compound & symmetry & case & functional & result & experiment \\
\hline
CuAu-ordered InAlAs2 & P-4m2 & start: r²SCAN & G0W0@r²SCAN & minimum over k of E_c(k) − E_v(k) in r2SCAN-based G0W0 1.72 eV; ΔE_g (direct minus fundamental, G0W0 from r²SCAN) 0.00 eV & - \\
GaMoGe (10-11) surface & P3_212 & - & r²SCAN & surface energy per unit area 1.7 J m⁻² & - \\
LiCuIn2Se4 & I-4 & (101) surface & r²SCAN+rVV10 & surface energy per unit area 0.6 J m⁻² & - \\
orthorhombic InAgS2 & - & Co dopant on an In site (Co_In) & the study of a defect (r²SCAN, against HSE06's band edges) & defect formation energy at mid-gap under the most favorable growth conditions 0.87 eV & - \\
Hf11N12 & P-1 & - & PBEsol & mass density 13.08 g/cm^3; decomposition energy ΔE_d (compound minus competing phases) -6 meV per atom; electronic DOS g(E_F) 0.22 per eV per atom & - \\
Bi3LaTe6 & P2_1/m & - & HSE06 & computed min. direct gap 1.13 eV; computed band gap with SOC 0.21 eV & - \\
Ag2ZnSiS4 & I-42m & - & r²SCAN & atomic volume 21 A^3/atom & - \\
Bi4Sc5As & I4/mmm & - & r²SCAN+rVV10 & net spin moment 0.0 μ_B/atom & - \\
TiNiIr & P63/mmc & - & r²SCAN & modulus of elasticity in shear 109 GPa; tensile modulus 285 GPa & - \\
BiPdCa & Pnma & - & r²SCAN+rVV10 & net spin moment 0.0 μ_B/atom & - \\
Ta5Ge3 & I4/mcm & - & r²SCAN & atomic volume 16 A^3/atom & - \\
GaKSi2O6 leucite & I4_1/a & - & r²SCAN+rVV10 & computed electronic band gap 5.0 eV & - \\
Sc7YB16 & P6/mmm & - & r²SCAN & net spin moment 0.0 μ_B/atom & - \\
Ga2Ti6C & P4/mmm & - & PBEsol & net spin moment 0.0 μ_B/atom & - \\
parkerite-type Bi2Ni3Se2 & - & - & r²SCAN+rVV10 & enthalpy of formation -0.2 eV atom⁻¹ & - \\
Sr4Se3 & R-3m & - & r²SCAN+rVV10 & net spin moment 0.0 μ_B/atom & - \\
Sr2ZrSnB4O12 & R-3 & - & HSE06 & enthalpy of formation -2.8 eV atom⁻¹ & - \\
moganite-type AlPO4 & P2/c & interstitial Al (Al_i) & the study of a defect (r²SCAN, against HSE06's band edges) & defect formation energy at mid-gap under the most favorable growth conditions 5.90 eV; midgap interstitial formation energy E_form relative to the elemental phase 2.95 eV & - \\
LiSb3O8 (110) surface & C2/c & - & r²SCAN & surface energy per unit area 1.2 J m⁻² & - \\
luzonite-type Ga3InAs4 & - & - & HSEsol & computed min. direct gap 0.98 eV; computed band gap with SOC 0.86 eV; mass density 5.49 g/cm^3; decomposition energy ΔE_d (compound minus competing phases) 19 meV per atom & In0.25Ga0.75As (alloy, F-43m): band gap 1.18 eV (film, strained on GaAs, optical measurement) \\
TaMg2N3 & Cmc2_1 & - & HSE06 & electron complexity factor (HSE06) 1.4; m_e* (HSE06, lightest direction) 0.45 m₀; effective mass m* of electrons along the axis of largest mass from the HSE06 hybrid functional 2.71 m₀; smallest HSE06 direct gap between the first and second conduction bands near the band edge 0.74 eV; assured Fermi surface complexity factor for electrons from HSE06 1.4; assured m*_DOS,e (HSE06) 1.18 m₀ & - \\
Cu2HfSe3 & C2/m & - & DD-RSH-CAM with spin-orbit coupling & computed DD-RSH-CAM minimum direct gap minus fundamental gap 0.27 eV & - \\
Ta4CoBe & P4/mcc & (201) surface, no spin & r²SCAN & surface energy per unit area 3.0 J m⁻² & - \\
Ni7CoSi8 (010) surface & P-1 & treated as non-magnetic & r²SCAN & surface energy per unit area 2.0 J m⁻² & - \\